* Cs3Rb5(SH)4I4 (R3m): r²SCAN+rVV10 formation enthalpy -1.25 eV/atom
* lithium vanadium oxide (LiVO$_{3}$) (R3c), gap: HSE06, wavelength: 248, period: 100, width: 30, height: 150: Meep, on r²SCAN with the gap of HSE06 polarization extinction ratio (PER) of the wire grid at 248 nm 45.1 dB, pass-axis transmittance of the wire grid at 248 nm 34 %